{"compound": "reaction Ir(EtCp)(CO)2* → Ir(cyclo[C(CHCH3)CHCHCHCH])(CO)2* + H* on Ir(111) precovered with 5.6 NH per nm²", "system": "simulation cell of 1.61 nm² in the surface plane", "method": "RPBE//rev-vdW-DF2", "remark": "the layer rearranges into a higher form than its reference, and a lower one may exist; an adsorbate's ring lies on the surface, and has nearly left its metal; the layer has a lower arrangement that the search missed; the search may have missed a lower arrangement of the layer", "barrier height from the adsorbed reactant to the transition state [eV]": 0.90}
{"compound": "Rh(hfac)(CO)2* → Rh(CF3C(O)CC(CF3)O)(CO)2* + H* on Rh(211) with 5.6 NH nm⁻² preadsorbed", "system": "1.78 nm² cell, hfac: hexafluoroacetylacetonate", "method": "r2SCAN+rVV10//rev-vdW-DF2", "remark": "the same calculation in rev-vdW-DF2 missed its lab check on clean surfaces' barriers; the slab's lower magnetic state isn't used", "barrier height from the adsorbed reactant to the transition state [eV]": 1.24, "energy of the activated complex relative to the reactant in the gas phase [eV]": -2.10}